Computed values

v2-sregTM gives Ge4PbSi3 (R3m) a density of states within about 0.2 eV of the Fermi level of 0.133 states/eV per atom.

SevenNet-l3i5 (machine-learned potential) predicts that the Mg-Zr-Pd compound MgZrPd2 (P4/mmm) has a shear modulus (Hill average) of 15.04 GPa, a Young's modulus (Hill average) of 42.91 GPa, an elastic constant C11 of 96.66 GPa, an elastic constant C12 of 90.52 GPa, an elastic constant C13 of 107.5 GPa and an elastic constant C33 of 153.8 GPa.